HSE run on BaS3Sr2 (P-3m1) finished: theoretical smallest direct gap = 3.663 eV